Compound	Space group	System	Functional	Remark	Result
bare monoclinic HfO2(-111)	-	reaction InMe2* → InMe* + Me* (further dissociation; following InMe3 → InMe2* + Me*; the grafted In is bonded to two O of the surface), 1.31 nm² cell	r2SCAN+rVV10	not checked against measurements	reaction barrier 1.10 eV; activation barrier for the reverse reaction 0.02 eV
corundum (Al<sub>2</sub>O<sub>3</sub>)	-	Pt<sub>i</sub>, overall spin moment 1 μB when the defect charge is -1, 0 μB when it is -2, metastable arrangement when it is -2	r2SCAN	one charge is never the lowest (negative U); such energies were too low in their lab check	vertical luminescence energy for conduction-band electron capture, initial defect charge -1 0.46 eV; vertical electron photoionization energy of the defect in charge state -2 3.36 eV; vertical optical emission energy, defect to valence band, charge -2 before capture 3.79 eV; vertical photoionisation energy for hole release from charge state -1 6.69 eV
a-Si<sub>2</sub>N<sub>2</sub>O with coverages of 1.7 nm⁻² for NH<sub>2</sub>, 3.4 nm⁻² for OH and 3.4 nm⁻² for NH	-	etch step (*NH)2(*O)Si(OH) + HF(g) + NH3(g) → (*NH)2(*O)SiF + H2O(g) + NH3(g) (HF replacing OH, with NH3 as the proton's relay), at the Si atom initially bonded to two O (1.62, 1.66 Å) and two N (1.70, 1.73 Å), 1.62 Å bond cleaved, 1.18 nm² surface cell	rev-vdW-DF2//r2SCAN+rVV10	r2SCAN+rVV10 missed its lab check on barriers; a higher saddle may lie on the way; a proton is already shared or passed in the adsorbed state; its edge-sharing tetrahedra may be unusually reactive; one patch of a glass that a learned potential made; one site of one small amorphous model; the saddle covers only a later part of the step; the surface is metastable, as it has a lower form	E<sub>a</sub> (from the adsorbed state) 1.43 eV; ΔE<sub>overall</sub> (maximum of later-state minus earlier-state energy, incl. desorption) 1.55 eV
ScAl7N8	Cm	Ag on Al's site, an ordered alloy, on the 2a site with 4 N neighbours at a mean 1.91 Å	DD-RSH-CAM	less sure for a partly filled d or f shell; the carriers may be the host's own; a charge may not be stable	ε(4+/+) − E<sub>v</sub> 0.86 eV; E<sub>c</sub> − ε(4+/+) 5.15 eV
wurtzite GaN	P63mc	Ca on Ga's site next to S on N's site, net spin 1 μB at charge +1 and 0 μB at charge 0	DD-r2SCAN	the carrier changes its orbital on the way; from an extrapolated curve; such barriers missed their lab check, and real ones can be far lower	classical hole-capture energy barrier from the crossing of the configuration-coordinate curves, initial charge 0 0.00 eV
RhSi	Pnma, no. 62	vacancy-mediated migration of La, Si sublattice, paired with V_Si, lattice parameters b < a < c	RPBE on r2SCAN geometries	not checked against measurements; activation energies built on it missed their lab check	migration barrier E<sub>m</sub> (∥ [010]) 2.00 eV; upper bound on the 3D migration barrier 2.58 eV; E<sub>saddle</sub>,max (solute hops) − E<sub>min</sub> (solute–vacancy pair) 2.00 eV
an α-In2Se3-type monolayer of Al2SeTe2 (Te-Al-Se-Al-Te from the bottom)	-	in a form with both metals fourfold, on the polar form's lattice	r2SCAN+rVV10	not checked against measurements	E − E<sub>polar</sub> 114.87 meV per 5-atom cell
a-In–Ga–Zn–O with cation ratio In:Ga:Zn = 1:2:1	-	O atom (bonded to 2 Ga and 1 Zn; 2.76 Å from the defect) at an O vacancy holding one H (charge -1; as H on metal; the missing O was bonded to 1 In, 1 Ga and 1 Zn; nearest metals In at 1.6 Å, Zn at 1.9 Å, Ga at 2.1 Å, Ga at 3.1 Å and Ga at 3.3 Å)	LAK on r2SCAN geometries	such values missed their lab check; a learned potential made the glass; it may ionize in a larger cell; metals trap two of the electrons, and in HSE06 such forms are almost never as stable as charge +1; includes a lasting rearrangement of the glass	¹⁷O C_Q 4.48 MHz
amorphous Ru<sub>36</sub>Si<sub>54</sub>N<sub>10</sub> (a-Ru<sub>36</sub>Si<sub>54</sub>N<sub>10</sub>)	-	rapidly cooled from the melt, vibrations excluded	r2SCAN + Kubo-Greenwood on PBEsol geometries	this method missed its lab check on glasses; the true value may be far higher, owing to localization; glasses richer in Si come out far too low; quenched so fast that a real film may be bonded otherwise; a learned potential made the glass	residual electrical resistivity ρ<sub>res</sub> 762 μΩ-cm
clean (110) face of GaAs	-	reaction AsH2C(CH3)3(g) → AsHC(CH3)3* + H* (dissociative adsorption; AsHC(CH3)3 goes to the Ga atom and H to the As atom) at two bonded surface atoms (bare Ga and bare As), slab model with a 1.35 nm² lateral cell	transition-state theory on HSE06-D3(BJ)//r2SCAN+rVV10	r2SCAN+rVV10 missed its lab check on barriers	log10 k<sub>ads</sub>→TS (k in s⁻¹) at 400 °C 3.9; log10 k<sub>ads</sub>→TS (k in s⁻¹) at 550 °C 5.6; log10 k<sub>ads</sub>→TS (k in s⁻¹) at 700 °C 6.7
ZrO<sub>2</sub>:Lu (Pca2₁, 6.25% cation-site substitution, 1.56% of O sites vacant for charge balance)	-	(001) film, -2% biaxial strain, one Zr<sub>30</sub>Lu<sub>2</sub>O<sub>63</sub> SQS, lowest-barrier unconstrained switching path found, 32 f.u.	HSE06 on r2SCAN+rVV10 geometries	not checked against measurements	ferroelectric switching energy barrier 24.7 meV per formula unit
clean Si<sub>0.5</sub>Ge<sub>0.5</sub>(100)-p(2×2) with buckled dimers	-	Si atom (bonded to 2 N and 2 C) of intact adsorbed SiMe2(NMe2)2, surface concentration Γ = 0.82 nm⁻²	PBEsol ΔSCF on r2SCAN+rVV10 geometries	its lab check passed, but had no case like this; one random arrangement of the alloy; at best metastable, as a reacted form is lower	Si 2p3/2 core ionization energy (relative to the vacuum level of the surface with no adsorbate, calibrated using one experimental peak) 106.64 eV; Si 2p3/2 relative binding energy (substrate line set to zero) 2.35 eV
low-cristobalite SiO<sub>2</sub>(101) (single-silanol coverage: 4.9 nm⁻²)	-	those unreacted O-H bonds that were held in place (5 per cell) around the step O-SiMe3* + SiH(NMe2)3 → O-SiH(NMe2)2* + SiMe3(NMe2) (earlier: SiMe3(NMe2) binds at O-H and loses NMe2 as HNMe2), computational cell 1.6 nm² in area	finite-field PBEsol	not checked against measurements; each bond is taken as a local mode	total infrared stretching intensity before the reaction step, polarised perpendicular to the surface 21 km/mol
low-density a-InGaZnO<sub>4</sub> (ρ = 4.75 g/cm³)	-	In atom (bonded to 5 O; 2.05 Å from the defect) at an O vacancy (charge 0; the missing O was bonded to 2 In and 1 Ga; nearest metals Ga at 1.4 Å, In at 2.0 Å, In at 2.0 Å, Ga at 3.1 Å and Zn at 3.1 Å)	r2SCAN	not checked against measurements; a learned potential made the glass; with the core hole its sign may differ	initial-state chemical shift of the In 1s binding energy from its mean in the defect-free film 0.13 eV; initial-state chemical shift of the In 1s XPS binding energy from the same atom's defect-free value 0.34 eV
clean W(110)	-	C atom (bonded to H and 2 C, and to 2 W of the surface) of intact adsorbed benzaldehyde, surface concentration Γ = 0.88 nm⁻²	r2SCAN+rVV10	-	internuclear distance of the carbon-hydrogen bond 1.11 Å; C–C bond length 1.47 Å; d<sub>min</sub>(C_ads–W_surf) 2.49 Å; maximum bond length r<sub>max</sub>(C–W_surf) 2.58 Å; height above the topmost non-hydrogen atom of the adsorbate-free surface 2.0 Å
hydrogen-terminated 4H-SiC(000-1) with one C-H bond per top-layer C atom	-	etch step (*Si)2CH2 + H(g) → (*Si)CH3 + *Si• (H• breaking the C-Si back bond, from the C side; once the site has reacted with 1 H2), simulation box with 0.98 nm² in-plane area	rev-vdW-DF2//r2SCAN+rVV10	r2SCAN+rVV10 missed its lab check on barriers; a lower path may exist; for an etchant aimed at that atom, though a free one may go elsewhere; on the hexagonally stacked one of this polytype's two terraces; semilocal DFT tends to lower or remove radicals' barriers	E<sub>a</sub> (from the adsorbed state) 0.21 eV; saddle-point energy relative to the separated-reactant asymptote 0.11 eV; reverse barrier height 1.87 eV; overall reaction barrier, taken as the greatest climb from any state to one after it 0.21 eV